Q: What does WC give for the (001) facet of BaMgS2 in Pmmn, no. 59 (9.4 Å thick)?
A: The E_vac − E_CBM is 2.3 eV.

Task: estimate the HSE06 hybrid DFT result for the (010) facet of HfSiC2 in Pmc2_1, no. 26 (18.6 Å thick).
Answer: E_vac − E_CBM 3.0 eV

Q: What does r²SCAN+rVV10 give for the (100) facet of Cd4SnSe5 in I4/mmm, no. 139 (8.0 Å thick)?
A: The E_vac − E_CBM is 4.1 eV.

Task: estimate the TASK result for the (11-20) surface of AlBAs2 in R3m (7.3 Å film).
Answer: E_vac − E_CBM 4.0 eV

Q: What does AM05 give for the (010) facet of Cs4RhO4 in C2/m, no. 12 (6.6 Å thick)?
A: The E_vac − E_CBM is 0.5 eV.

Q: What does DFT (PBEsol) give for the (001) facet of Mg2CuAs2O8 in P-1, no. 2 (18.6 Å thick)?
A: The E_vac − E_CBM is 6.1 eV.

Q: What does r2SCAN meta-GGA give for the (010) facet of RhAsS in Pca2_1, no. 29 (5.8 Å thick)?
A: The E_vac − E_CBM is 4.6 eV.

Task: estimate the HSE06 hybrid DFT result for the (10-10) facet of CdSn3Se4 in R-3m, no. 166 (3.6 Å thick).
Answer: E_vac − E_CBM 4.2 eV

Q: What does HSE06 hybrid DFT give for the (100) surface of Li2MnTeO6 in C2 (7.1 Å film)?
A: The E_vac − E_CBM is 5.2 eV.

Task: estimate the r2SCAN meta-GGA result for the (100) facet of MgTiO3 (magnesium titanium trioxide) in P-1, no. 2 (20.1 Å thick).
Answer: E_vac − E_CBM 1.8 eV

Q: What does r²SCAN+D3(BJ)-ATM give for the (100) facet of Rb2CdF2Cl2 in I4/mmm, no. 139 (11.4 Å thick)?
A: The E_vac − E_CBM is 2.0 eV.

Q: What does r2SCAN meta-GGA give for the (11-20) facet of alpha-Zr2N2S (7.2 Å thick)?
A: The E_vac − E_CBM is 3.2 eV.

Task: estimate the HSE12 result for the (010) facet of TlTaSe3 in Pnma, no. 62 (7.2 Å thick).
Answer: E_vac − E_CBM 3.6 eV

Task: estimate the DFT (PBEsol) result for a nanosheet of SiP (silicon monophosphide).
Answer: E_vac − E_CBM 4.5 eV

Q: What does HSE06 hybrid DFT give for a slab cut parallel to the (110) plane of GaN (gallium mononitride) (thickness ≈ 8 Å)?
A: The E_vac − E_CBM is 4.8 eV.

Q: What does DFT (PBEsol) give for the (100) facet of Mg2AgGaSe4 in I-42m, no. 121 (6.0 Å thick)?
A: The E_vac − E_CBM is 4.4 eV.

Q: What does r2SCAN meta-GGA give for the (100) facet of Na2TlPO4 in I-42m, no. 121 (5.6 Å thick)?
A: The E_vac − E_CBM is 2.0 eV.

Task: estimate the revTPSS result for the (010) surface of Rb2Se5 in C2/m (21.2 Å film).
Answer: E_vac − E_CBM 3.3 eV

Q: What does rVV10 give for a nanosheet of InTaOBr4 in C2, no. 5 (4 monolayers)?
A: The E_vac − E_CBM is 5.2 eV.

Q: What does DFT-LDA give for the neutral Va_Ge defect in a sheet of Ge6SnSe8 (supercell of 30 atoms)?
A: The E_vac − E_CBM is 4.9 eV.

Task: estimate the DFT-LDA result for a nanosheet of Bi2Sb4SeTe8 in C2/m, no. 12 (1L).
Answer: E_vac − E_CBM 4.6 eV

Q: What does TASK give for a slab cut parallel to the (100) plane of MgCdZn4O6 (approximately 13 Å in thickness, {001}-oriented in the parent tetragonal frame, tin in place of the outermost zinc)?
A: The E_vac − E_CBM is 3.1 eV.

Task: estimate the HSEsol result for the (11-20) facet of Ti2Ru3Sb2 in R3m, no. 160 (4.4 Å thick).
Answer: E_vac − E_CBM 4.0 eV

Task: estimate the DFT (PBEsol) result for the (001) facet of SiO2 (silicon(IV) oxide) in P2_1/c, no. 14 (12.3 Å thick).
Answer: E_vac − E_CBM 2.7 eV
As measured, SiO2 (amorphous) has an electron affinity of 0.9 eV (298 K).

Task: estimate the mTASK result for the (010) surface of MgCdSSe in Pmc21 (7.2 Å film).
Answer: E_vac − E_CBM 2.8 eV

Task: estimate the HISS result for a nanosheet of Bi2Se2Te in R3m, no. 160 (2 monolayers) (remark: doubtful).
Answer: E_vac − E_CBM 4.4 eV

Task: estimate the HSE06 hybrid DFT result for the (11-20) surface of GaAl3N3As in P3m1 (8.2 Å film).
Answer: E_vac − E_CBM 3.5 eV

Q: What does DFT (PBEsol) give for the (100) facet of CaRhSiN in P4/nmm, no. 129 (3.9 Å thick)?
A: The E_vac − E_CBM is 3.6 eV.

Q: What does r²SCAN+rVV10 give for a nanosheet of MgSnAt4 in C2/m, no. 12 (2 monolayers)?
A: The E_vac − E_CBM is 3.4 eV.

Task: estimate the HSE12 result for the (010) facet of KBr3 (potassium tribromide) in P-1, no. 2 (12.3 Å thick).
Answer: E_vac − E_CBM 4.6 eV

Q: What does N12-SX give for the (010) facet of CsBeBr3 in Cmc2_1, no. 36 (14.2 Å thick) (remark: doubtful: the cells may differ in a second way, such as a distortion that only some of them made, so their differences needn't come from the stated change)?
A: The E_vac − E_CBM is 1.3 eV.

Q: What does SCAN+rVV10 give for the (010) facet of MgCu2SiSSe3 in Cm, no. 8 (7.9 Å thick)?
A: The E_vac − E_CBM is 3.7 eV.